First-principles data

formula & case & functional & remark & adsorption energy penalty vs. the clean surface (positive = weaker binding) [eV] \\
\hline
CH₃ on Cp-precovered Mo(110) (2.3 Cp/nm²) & 1.75 nm² cell & RPBE//rev-vdW-DF2 & the same calculation in rev-vdW-DF2 missed its lab check on clean surfaces; the clean surface's cell may differ in width & 0.26 \\
Ru(acac)3 adsorbed on Ru(0001) precovered with 15.7 Si per nm² & 1.59 nm² cell, acac: acetylacetonate & r²SCAN+rVV10//rev-vdW-DF2 & the same calculation in rev-vdW-DF2 missed its lab check on clean surfaces; the search may have missed a lower arrangement of the layer; it binds differently on the clean surface & 2.72 \\